First-principles data

1. AuVF6 [R-3]: r²SCAN volume 13.7 Å³ per atom